Simulation summary

formula  case  theory  remark  log10 of the zero-point-corrected forward rate per second (at 125 °C)  log10 of the zero-point-corrected forward rate per second (at 400 °C)  log10 of the zero-point-corrected reverse rate per second (at 125 °C)  log10 of the zero-point-corrected reverse rate per second (at 400 °C)
V_O defect in the interface region of a-Al$_2$O$_3$ on a-SiO$_2$  1.2 Å into the amorphous Al2O3 from interface 2, total charge +1, reaction: H in the O vacancy → the vacancy + H on a nearby anion  HISS + transition-state theory with a kT/h prefactor  one path at one site in one model; may include a change elsewhere in the stack; more than one step, with one saddle converged; not checked against measurements  -22.2  -7.6  -4.0  3.1